Calculated properties

ordered InAs0.5Sb0.5 (space group I-42d) by LDA (remark: doubtful: it includes the strain energy of another functional's geometry) -> ΔHf -0.13 eV per atom
SnAuYCa (space group F-43m) by PET-MAD-S 1.6 (machine-learned potential) -> ΔHf -0.84 eV per atom
LiBS2 (space group I-42d) by MACE-MPA-0 (machine-learned potential) -> ΔHf -0.82 eV per atom
SnAl2MgAs4 (space group I-42m) by r2SCAN+D3(BJ) (remark: doubtful: it includes the strain energy of another functional's geometry) -> ΔHf -0.49 eV per atom
AlPtBa2 (space group R3m) by LDA (remark: doubtful: it includes the strain energy of another functional's geometry) -> ΔHf -0.59 eV per atom
InAg2Mg8 (space group Imm2) by r2SCAN -> ΔHf -0.10 eV per atom
AgPt4 (space group I4/m) by HSE06 (remark: doubtful: it includes the strain energy of another functional's geometry) -> ΔHf 0.01 eV per atom
BiGaSn5In (space group P4/mmm) by PBEsol -> ΔHf 0.03 eV per atom
Y3Mg2Ca (space group P4/mmm) by PET-OMAD-S (machine-learned potential) -> ΔHf -0.02 eV per atom
Pb2Na2S3 (space group C2/m) by PBEsol -> ΔHf -0.75 eV per atom
MgBaO2 (space group P3121) by r2SCAN -> ΔHf -2.81 eV per atom
K2Al2SeSTe2 (space group C2) by r2SCAN+D3(BJ) (remark: doubtful: it includes the strain energy of another functional's geometry) -> ΔHf -1.14 eV per atom